{"compound": "Ga3CuP2S2", "space_group": "P-4m2, no. 115", "method": "DFT (PBEsol)", "remark": "doubtful", "static ε_r": 12}